m-phase ZrO2 (P21/c) with a germanium content of 6.25% of all cations (on a (001) polar-phase template at -3% epitaxial strain, in its own energetically favored orientation, one Zr30Ge2O64 quasirandom configuration) was studied in DFT (LDA) (remark: not checked against measurements), where its shortest edge length of the pseudo-cubic unit cell equals 4.848 Å, its bpc (apc ≤ bpc ≤ cpc) equals 5.071 Å and its largest pseudocubic lattice parameter equals 5.369 Å. m-phase HfO2 (P21/c) with a titanium content of 18.8% of all cations (stress-free, Hf26Ti6O64 SQS supercell, one configuration) was studied in DFT-r2SCAN (remark: not checked against measurements), where its shortest edge length of the pseudo-cubic unit cell equals 5.063 Å, its bpc (apc ≤ bpc ≤ cpc) equals 5.127 Å and its largest pseudocubic lattice parameter equals 5.270 Å. Si-doped monoclinic (P21/c) HfO2 with 6.25% of the cation sites substituted, the dopants filling adjacent cation planes in turn, normal to the polar phase's c axis (Hf30Si2O64 supercell, zero stress) was studied in r2SCAN+rVV10 (remark: not checked against measurements), where its shortest edge length of the pseudo-cubic unit cell equals 5.077 Å, its bpc (apc ≤ bpc ≤ cpc) equals 5.104 Å and its largest pseudocubic lattice parameter equals 5.322 Å. Cd-substituted m-phase Hf0.5Zr0.5O2 (P21/c) with a Cd cation fraction of 3.12% and a compensating O-vacancy fraction of 1.56% (stress-free, Zr16Hf15CdO63 SQS supercell, one configuration) was studied in DFT-HSE06 (remark: not checked against measurements), where its shortest edge length of the pseudo-cubic unit cell equals 5.147 Å, its bpc (apc ≤ bpc ≤ cpc) equals 5.190 Å and its largest pseudocubic lattice parameter equals 5.321 Å. m-HfO2 (space group P21/c) with substitutional Al at 3.12% and Sc at 3.12% of cation sites plus charge-compensating vacancies at 1.56% of O sites (stress-free, Hf30AlScO63 SQS supercell, one configuration) was studied in r2SCAN+rVV10 (remark: not checked against measurements), where its shortest edge length of the pseudo-cubic unit cell equals 5.094 Å, its bpc (apc ≤ bpc ≤ cpc) equals 5.167 Å and its largest pseudocubic lattice parameter equals 5.246 Å. Within DFT-PBEsol, antipolar orthorhombic (Pbca) HfO2 doped with 6.25 cat.% Ce (on a (001) polar-phase template at -3% epitaxial strain, in its own energetically favored orientation, one Hf30Ce2O64 quasirandom configuration) (remark: not checked against measurements) is found to have a shortest edge length of the pseudo-cubic unit cell of 4.894 Å, a bpc (apc ≤ bpc ≤ cpc) of 5.090 Å and a largest pseudocubic lattice parameter of 5.284 Å. monoclinic (P21/c) ZrO2 with Mg on 6.25% of the cation sites and compensating vacancies on 3.12% of the O sites (clamped to the polar phase's (001) plane at 0% biaxial strain, in its own lowest orientation, one quasi-random Zr30Mg2O62 cell) was studied in DFT-PBEsol (remark: not checked against measurements), where its shortest edge length of the pseudo-cubic unit cell equals 5.056 Å, its bpc (apc ≤ bpc ≤ cpc) equals 5.228 Å and its largest pseudocubic lattice parameter equals 5.295 Å. Within DFT-PBEsol, antipolar Pbca-Hf0.5Zr0.5O2 with 6.25% of the host cations replaced by gadolinium and 1.56% of the oxygen sites left vacant to compensate (on a (001) polar-phase template at +1% epitaxial strain, in its own energetically favored orientation, one Hf15Zr15Gd2O63 quasirandom configuration) (remark: not checked against measurements) is found to have a shortest edge length of the pseudo-cubic unit cell of 4.994 Å, a bpc (apc ≤ bpc ≤ cpc) of 5.103 Å and a largest pseudocubic lattice parameter of 5.312 Å. Within DFT-r2SCAN, tetragonal (P42/nmc) ZrO2 with Sm on 18.8% of the cation sites and compensating vacancies on 4.69% of the O sites (stress-free, one quasi-random Zr26Sm6O61 cell) (remark: not checked against measurements; the tetragonal cell is distorted, and is tetragonal only on average; nearer to cubic than to tetragonal) is found to have a shortest edge length of the pseudo-cubic unit cell of 5.185 Å, a bpc (apc ≤ bpc ≤ cpc) of 5.192 Å and a largest pseudocubic lattice parameter of 5.197 Å. Within r2SCAN+rVV10, tetragonal (P42/nmc) Hf0.5Zr0.5O2 with Ga on 6.25% of the cation sites and compensating vacancies on 1.56% of the O sites (clamped to the polar phase's (111) plane at 0% biaxial strain, in its own lowest orientation, one quasi-random Hf15Zr15Ga2O63 cell) (remark: not checked against measurements; the tetragonal cell is distorted, and is tetragonal only on average) is found to have a shortest edge length of the pseudo-cubic unit cell of 5.056 Å, a bpc (apc ≤ bpc ≤ cpc) of 5.067 Å and a largest pseudocubic lattice parameter of 5.192 Å. polar Pca2₁ ZrO2 containing Mg on 3.12% of cation sites together with compensating O-site vacancies on 1.56% of O sites (on a (001) polar-phase template at +1% epitaxial strain, in its own energetically favored orientation, one Zr31MgO63 quasirandom configuration) was studied in DFT-r2SCAN (remark: not checked against measurements), where its shortest edge length of the pseudo-cubic unit cell equals 5.048 Å, its bpc (apc ≤ bpc ≤ cpc) equals 5.121 Å and its largest pseudocubic lattice parameter equals 5.330 Å. monoclinic (P21/c) Hf0.5Zr0.5O2 with Y on 3.12% of the cation sites, Ga on 3.12% of the cation sites and compensating vacancies on 1.56% of the O sites (stress-free, one quasi-random Hf15Zr15YGaO63 cell) was studied in r2SCAN+rVV10 (remark: not checked against measurements), where its shortest edge length of the pseudo-cubic unit cell equals 5.120 Å, its bpc (apc ≤ bpc ≤ cpc) equals 5.199 Å and its largest pseudocubic lattice parameter equals 5.286 Å. polar orthorhombic (Pca21) Hf0.5Zr0.5O2 with Ti on 6.25% of the cation sites (on a (111) polar-phase template at -3% epitaxial strain, in its own energetically favored orientation, one Hf15Zr15Ti2O64 quasirandom configuration) was studied in r2SCAN+rVV10 (remark: not checked against measurements), where its shortest edge length of the pseudo-cubic unit cell equals 4.977 Å, its bpc (apc ≤ bpc ≤ cpc) equals 4.991 Å and its largest pseudocubic lattice parameter equals 5.169 Å. tetragonal (P42/nmc) ZrO2 with Y on 6.25% of the cation sites, Ga on 6.25% of the cation sites and compensating vacancies on 3.12% of the O sites (stress-free, one quasi-random Zr28Y2Ga2O62 cell) was studied in DFT-r2SCAN (remark: not checked against measurements), where its shortest edge length of the pseudo-cubic unit cell equals 5.099 Å, its bpc (apc ≤ bpc ≤ cpc) equals 5.141 Å and its largest pseudocubic lattice parameter equals 5.142 Å. antipolar Pbca-ZrO2 with 9.38% of the host cations replaced by cadmium and 4.69% of the oxygen sites left vacant to compensate (stress-free, Zr29Cd3O61 SQS supercell, one configuration) was studied in DFT-r2SCAN (remark: not checked against measurements), where its shortest edge length of the pseudo-cubic unit cell equals 5.077 Å, its bpc (apc ≤ bpc ≤ cpc) equals 5.146 Å and its largest pseudocubic lattice parameter equals 5.228 Å. antipolar orthorhombic (Pbca) Hf0.5Zr0.5O2 with Fe on 18.8% of the cation sites and compensating vacancies on 4.69% of the O sites (stress-free, one quasi-random Hf13Zr13Fe6O61 cell) was studied in r2SCAN+rVV10 (remark: not checked against measurements), where its shortest edge length of the pseudo-cubic unit cell equals 4.996 Å, its bpc (apc ≤ bpc ≤ cpc) equals 5.051 Å and its largest pseudocubic lattice parameter equals 5.197 Å. Within DFT-HSE06, HfO2 in the tetragonal P42/nmc structure with Mn replacing 6.25% of the cations, charge-balanced by vacancies on 3.12% of the O sites (stress-free, Hf30Mn2O62 SQS supercell, one configuration) (remark: not checked against measurements; the tetragonal cell is distorted, and is tetragonal only on average) is found to have a shortest edge length of the pseudo-cubic unit cell of 5.082 Å, a bpc (apc ≤ bpc ≤ cpc) of 5.095 Å and a largest pseudocubic lattice parameter of 5.138 Å. Cd-substituted m-phase HfO2 (P21/c) with a Cd cation fraction of 6.25% and a compensating O-vacancy fraction of 3.12% (stress-free, Hf30Cd2O62 SQS supercell, one configuration) was studied in DFT (LDA) (remark: not checked against measurements), where its shortest edge length of the pseudo-cubic unit cell equals 5.072 Å, its bpc (apc ≤ bpc ≤ cpc) equals 5.123 Å and its largest pseudocubic lattice parameter equals 5.244 Å. Within DFT-HSE06, P42/nmc tetragonal ZrO2 containing 6.25% gadolinium and 6.25% tantalum on the metal sites (stress-free, Zr28Gd2Ta2O64 SQS supercell, one configuration) (remark: not checked against measurements) is found to have a shortest edge length of the pseudo-cubic unit cell of 5.093 Å, a bpc (apc ≤ bpc ≤ cpc) of 5.098 Å and a largest pseudocubic lattice parameter of 5.234 Å. Within DFT (LDA), monoclinic (P21/c) HfO2 with Ti on 6.25% of the cation sites (clamped to the polar phase's (111) plane at +2% biaxial strain, in its own lowest orientation, one quasi-random Hf30Ti2O64 cell) (remark: not checked against measurements) is found to have a shortest edge length of the pseudo-cubic unit cell of 4.866 Å, a bpc (apc ≤ bpc ≤ cpc) of 5.031 Å and a largest pseudocubic lattice parameter of 5.245 Å. Within DFT-r2SCAN, non-polar orthorhombic ZrO2 (space group Pbcn) co-doped with 6.25 cat.% In and 6.25 cat.% Ta (stress-free, Zr28In2Ta2O64 SQS supercell, one configuration) (remark: not checked against measurements) is found to have a shortest edge length of the pseudo-cubic unit cell of 4.973 Å, a bpc (apc ≤ bpc ≤ cpc) of 5.227 Å and a largest pseudocubic lattice parameter of 5.728 Å. Within r2SCAN+rVV10, Y-substituted m-phase HfO2 (P21/c) with an Y cation fraction of 18.8% and a compensating O-vacancy fraction of 4.69% (stress-free, Hf26Y6O61 SQS supercell, one configuration) is found to have a shortest edge length of the pseudo-cubic unit cell of 5.171 Å, a bpc (apc ≤ bpc ≤ cpc) of 5.199 Å and a largest pseudocubic lattice parameter of 5.311 Å. the tetragonal P42/nmc phase of Hf0.5Zr0.5O2 with La (6.25% of cation sites) and Al (6.25% of cation sites), charge-balanced by vacancies on 3.12% of the O sublattice (stress-free, Hf14Zr14La2Al2O62 SQS supercell, one configuration) was studied in DFT-PBEsol (remark: not checked against measurements; the tetragonal cell is distorted, and is tetragonal only on average), where its shortest edge length of the pseudo-cubic unit cell equals 5.103 Å, its bpc (apc ≤ bpc ≤ cpc) equals 5.113 Å and its largest pseudocubic lattice parameter equals 5.144 Å. Within DFT (LDA), P42/nmc tetragonal Hf0.5Zr0.5O2 containing 6.25% germanium on the metal sites (on a (111) polar-phase template at +1% epitaxial strain, in its own energetically favored orientation, one Hf15Zr15Ge2O64 quasirandom configuration) (remark: not checked against measurements; the tetragonal cell is distorted, and is tetragonal only on average) is found to have a shortest edge length of the pseudo-cubic unit cell of 5.012 Å, a bpc (apc ≤ bpc ≤ cpc) of 5.038 Å and a largest pseudocubic lattice parameter of 5.144 Å. Within DFT-r2SCAN, polar orthorhombic (Pca21) Hf0.5Zr0.5O2 (on a (001) polar-phase template at +3% epitaxial strain, in its own energetically favored orientation, one Hf16Zr16O64 quasirandom configuration) (remark: not checked against measurements) is found to have a shortest edge length of the pseudo-cubic unit cell of 4.968 Å, a bpc (apc ≤ bpc ≤ cpc) of 5.202 Å and a largest pseudocubic lattice parameter of 5.425 Å. Within DFT (LDA), In-substituted m-phase HfO2 (P21/c) with an In cation fraction of 6.25% and a compensating O-vacancy fraction of 1.56% (on a (001) polar-phase template at 0% epitaxial strain, in its own energetically favored orientation, one Hf30In2O63 quasirandom configuration) (remark: not checked against measurements) is found to have a shortest edge length of the pseudo-cubic unit cell of 4.987 Å, a bpc (apc ≤ bpc ≤ cpc) of 5.184 Å and a largest pseudocubic lattice parameter of 5.224 Å. Within DFT-r2SCAN, monoclinic (P21/c) ZrO2 with Gd on 3.12% of the cation sites and F on 1.56% of the anion sites (stress-free, one quasi-random Zr31GdO63F cell) (remark: not checked against measurements) is found to have a shortest edge length of the pseudo-cubic unit cell of 5.169 Å, a bpc (apc ≤ bpc ≤ cpc) of 5.233 Å and a largest pseudocubic lattice parameter of 5.343 Å. Within DFT (LDA), Er-substituted m-phase HfO2 (P21/c) with an Er cation fraction of 6.25% and a compensating O-vacancy fraction of 1.56% (on a (111) polar-phase template at 0% epitaxial strain, in its own energetically favored orientation, one Hf30Er2O63 quasirandom configuration) (remark: not checked against measurements; the monoclinic phase is strongly distorted) is found to have a shortest edge length of the pseudo-cubic unit cell of 5.033 Å, a bpc (apc ≤ bpc ≤ cpc) of 5.129 Å and a largest pseudocubic lattice parameter of 5.315 Å. the tetragonal polymorph of ZrO2 (P42/nmc) (unstrained) was studied in DFT (LDA), where its shortest edge length of the pseudo-cubic unit cell equals 5.031 Å, its bpc (apc ≤ bpc ≤ cpc) equals 5.031 Å and its largest pseudocubic lattice parameter equals 5.112 Å. antipolar orthorhombic (Pbca) HfO2 with uncompensated vacancies on 1.56% of the O sites (clamped to the polar phase's (001) plane at +2% biaxial strain, in its own lowest orientation, Hf32O63 cell) was studied in DFT (LDA) (remark: not checked against measurements), where its shortest edge length of the pseudo-cubic unit cell equals 4.865 Å, its bpc (apc ≤ bpc ≤ cpc) equals 5.076 Å and its largest pseudocubic lattice parameter equals 5.285 Å. non-polar orthorhombic (Pbcn) Hf0.5Zr0.5O2 with Y on 12.5% of the cation sites and Ta on 12.5% of the cation sites (stress-free, one quasi-random Hf12Zr12Y4Ta4O64 cell) was studied in r2SCAN+rVV10 (remark: not checked against measurements), where its shortest edge length of the pseudo-cubic unit cell equals 4.983 Å, its bpc (apc ≤ bpc ≤ cpc) equals 5.209 Å and its largest pseudocubic lattice parameter equals 5.676 Å. Within DFT-HSE06, m-HfO2 (space group P21/c) with substitutional Y at 3.12% and Gd at 3.12% of cation sites plus charge-compensating vacancies at 1.56% of O sites (stress-free, Hf30YGdO63 SQS supercell, one configuration) (remark: not checked against measurements) is found to have a shortest edge length of the pseudo-cubic unit cell of 5.148 Å, a bpc (apc ≤ bpc ≤ cpc) of 5.196 Å and a largest pseudocubic lattice parameter of 5.317 Å.